Computed values

orthorhombic BaCu6O4 (space group Pnna) (temperature: 300) was studied in r²SCAN+U, where its lattice thermal conductivity in its best direction at 300 K by the Boltzmann equation in r2SCAN+U equals 1.11 W/(m K), its mean lattice thermal conductivity with one isotope of each element at 300 K by the Boltzmann equation in r2SCAN+U equals 0.97 W/(m K), its share of the heat-carrying phonons' scattering that is by four-phonon collisions at 300 K by the Boltzmann equation in r2SCAN+U equals 16.6 %, its free path beyond which half of the heat is carried at 300 K by the Boltzmann equation in r2SCAN+U equals 14.4 nm, its lattice thermal conductivity along a at 300 K by the Boltzmann equation in r2SCAN+U equals 0.77 W/(m K) and its lattice thermal conductivity along b at 300 K by the Boltzmann equation in r2SCAN+U equals 1.11 W/(m K).

Within r²SCAN+U, tetragonal WBO4 (space group I4_1/amd) (temperature: 300) (remark: without scattering by spins) is found to have a lattice thermal conductivity in its best direction at 300 K by the Boltzmann equation in r2SCAN+U of 57.95 W/(m K), a mean lattice thermal conductivity with one isotope of each element at 300 K by the Boltzmann equation in r2SCAN+U of 46.27 W/(m K), a lattice thermal conductivity along a at 300 K by the Boltzmann equation in r2SCAN+U of 39.42 W/(m K), a lattice thermal conductivity along b at 300 K by the Boltzmann equation in r2SCAN+U of 39.42 W/(m K) and a lattice thermal conductivity along c at 300 K by the Boltzmann equation in r2SCAN+U of 57.95 W/(m K).